Calculated properties

BiSbSSe₂ in P3m1, #156
functional: optPBE-vdW
elastic stiffness constant C13: 13.53 GPa
elastic stiffness constant C33: 31.22 GPa
elastic stiffness constant C44: 6.56 GPa
ν (Hill average): 0.290

Cs2AlF5 in P4/mmm
functional: PBEsol+D3(BJ)
elastic stiffness constant C13: 26.18 GPa
elastic stiffness constant C33: 99.81 GPa
elastic stiffness constant C44: 24.76 GPa
ν (Hill average): 0.254
polycrystalline P-wave velocity: 3.853 km s⁻¹
polycrystalline shear wave velocity: 2.212 km s⁻¹

CoAl₂ in I4/mmm, #139
functional: PBEsol
elastic stiffness constant C13: 117.6 GPa
elastic stiffness constant C33: 209.7 GPa
elastic stiffness constant C44: 148.0 GPa
ν (Hill average): 0.295

Zr₂InAl in P4/mmm, #123
functional: PBEsol
elastic stiffness constant C13: 73.90 GPa
elastic stiffness constant C33: 171.3 GPa
elastic stiffness constant C44: 85.42 GPa
direction-averaged Drude plasma frequency: 4.580 eV
ab-plane unscreened plasma frequency: 5.234 eV
Drude plasma frequency for light polarized along c: 2.854 eV